Computed values

Calculations on a neutral P interstitial in Y8Ge3PS4 [R-3m] (32-atom cell) with HSE06 hybrid DFT yield a density of states within about 0.4 eV of the Fermi level of 0.193 states/eV per atom.
Calculations on As substituting for S in Cu2GeS2Te [Imm2] (1 in 10) with PET-OMAD-S (machine-learned potential) yield a substitution energy of 1.11 eV.